We ran r2SCAN meta-GGA on IrNi3Sc2Si4 in P-4m2 and found that its Bader partial charge averaged over Sc sites is 1.64 e, its Bader partial charge averaged over Ni sites is -0.95 e, its Bader partial charge averaged over Ir sites is -2.09 e and its Bader partial charge averaged over Si sites is 0.41 e. When BiSnAu2 in Pm is calculated with r2SCAN meta-GGA, the Bader partial charge averaged over Au sites is -0.63 e, the Bader partial charge averaged over Sn sites is 0.66 e and the Bader partial charge averaged over Bi sites is 0.60 e. We ran r2SCAN meta-GGA on HfKON in Pca2_1 and found that its Bader partial charge averaged over K sites is 0.83 e, its Bader partial charge averaged over Hf sites is 2.36 e, its Bader partial charge averaged over O sites is -1.37 e and its Bader partial charge averaged over N sites is -1.82 e. We ran r²SCAN+rVV10 on ZnNaCsI4 in P2_1/m and found that its Bader partial charge averaged over Cs sites is 0.83 e, its Bader partial charge averaged over Na sites is 0.88 e, its Bader partial charge averaged over Zn sites is 0.80 e and its Bader partial charge averaged over I sites is -0.63 e. When TaRhB in Cmcm is calculated with r2SCAN meta-GGA, the Bader partial charge averaged over Ta sites is 1.57 e, the Bader partial charge averaged over Rh sites is -0.69 e and the Bader partial charge averaged over B sites is -0.88 e. When Au3CuMg in C2/c is calculated with r2SCAN meta-GGA, the Bader partial charge averaged over Mg sites is 1.64 e, the Bader partial charge averaged over Cu sites is 0.23 e and the Bader partial charge averaged over Au sites is -0.62 e. When FrK2Au3Sb2 in R-3m is calculated with r²SCAN+rVV10, the Bader partial charge averaged over Fr sites is 0.72 e, the Bader partial charge averaged over K sites is 0.78 e, the Bader partial charge averaged over Au sites is -0.53 e and the Bader partial charge averaged over Sb sites is -0.35 e. When Dy2Fe2Si2C in C2/m is calculated with r2SCAN meta-GGA, the Bader partial charge averaged over Dy sites is 1.62 e, the Bader partial charge averaged over Fe sites is -0.14 e, the Bader partial charge averaged over Si sites is -0.75 e and the Bader partial charge averaged over C sites is -1.47 e. We ran r2SCAN meta-GGA on MnAu4Zn in C2/m and found that its Bader partial charge averaged over Mn sites is 1.05 e, its Bader partial charge averaged over Au sites is -0.43 e and its Bader partial charge averaged over Zn sites is 0.68 e. When In3Mo2Zr4C3 in C2/c is calculated with r2SCAN meta-GGA, the Bader partial charge averaged over Zr sites is 1.60 e, the Bader partial charge averaged over Mo sites is 0.67 e, the Bader partial charge averaged over In sites is -0.68 e and the Bader partial charge averaged over C sites is -1.90 e. We ran r2SCAN meta-GGA on Ga4MnLa in Pmma and found that its Bader partial charge averaged over La sites is 1.37 e, its Bader partial charge averaged over Mn sites is 0.04 e and its Bader partial charge averaged over Ga sites is -0.35 e. When VCrMg14O16 in P4/mmm is calculated with r²SCAN+U, the Bader partial charge averaged over Mg sites is 1.74 e, the Bader partial charge averaged over Cr sites is 1.43 e, the Bader partial charge averaged over V sites is 1.45 e and the Bader partial charge averaged over O sites is -1.71 e. We ran r2SCAN meta-GGA on Fe4BaB4 in P4_2/n and found that its Bader partial charge averaged over Ba sites is 1.17 e, its Bader partial charge averaged over Fe sites is 0.37 e and its Bader partial charge averaged over B sites is -0.67 e. When Sn3Pt2PdY3 in P-62m is calculated with r2SCAN meta-GGA, the Bader partial charge averaged over Y sites is 1.75 e, the Bader partial charge averaged over Pd sites is -1.13 e, the Bader partial charge averaged over Pt sites is -1.87 e and the Bader partial charge averaged over Sn sites is -0.12 e. We ran r2SCAN meta-GGA on Fe2Ti3Hf2 in C2/m and found that its Bader partial charge averaged over Hf sites is 0.67 e, its Bader partial charge averaged over Ti sites is 0.90 e and its Bader partial charge averaged over Fe sites is -2.03 e. When Sc2Ni6Si in C2/m is calculated with r2SCAN meta-GGA, the Bader partial charge averaged over Sc sites is 1.60 e, the Bader partial charge averaged over Ni sites is -0.57 e and the Bader partial charge averaged over Si sites is 0.20 e. When Eu3O4Br in Cmcm is calculated with r2SCAN meta-GGA, the Bader partial charge averaged over Eu sites is 2.03 e, the Bader partial charge averaged over O sites is -1.33 e and the Bader partial charge averaged over Br sites is -0.79 e. We ran r2SCAN meta-GGA on K2TlAlO4 in I-4 and found that its Bader partial charge averaged over K sites is 0.84 e, its Bader partial charge averaged over Tl sites is 1.46 e, its Bader partial charge averaged over Al sites is 2.54 e and its Bader partial charge averaged over O sites is -1.42 e. When Y3Ag2 in I4/mmm is calculated with r2SCAN meta-GGA, the Bader partial charge averaged over Y sites is 1.20 e and the Bader partial charge averaged over Ag sites is -1.70 e. We ran r²SCAN+rVV10 on Ag3SbTe3 in R-3 and found that its Bader partial charge averaged over Ag sites is 0.15 e, its Bader partial charge averaged over Sb sites is 0.66 e and its Bader partial charge averaged over Te sites is -0.36 e. We ran r2SCAN meta-GGA on CoHoC2 in Amm2 and found that its Bader partial charge averaged over Ho sites is 1.81 e, its Bader partial charge averaged over Co sites is 0.13 e and its Bader partial charge averaged over C sites is -0.97 e. We ran r2SCAN meta-GGA on GaCsHP3O10 in C2 and found that its Bader partial charge averaged over Cs sites is 0.93 e, its Bader partial charge averaged over Ga sites is 2.16 e, its Bader partial charge averaged over H sites is 0.67 e, its Bader partial charge averaged over P sites is 3.88 e and its Bader partial charge averaged over O sites is -1.54 e. When K2S2O5 in P2_1/m is calculated with r2SCAN meta-GGA, the Bader partial charge averaged over K sites is 0.90 e, the Bader partial charge averaged over S sites is 2.59 e and the Bader partial charge averaged over O sites is -1.39 e. We ran r2SCAN meta-GGA on TlTe2O6 in Fd-3m and found that its Bader partial charge averaged over Tl sites is 0.88 e, its Bader partial charge averaged over Te sites is 3.23 e and its Bader partial charge averaged over O sites is -1.22 e.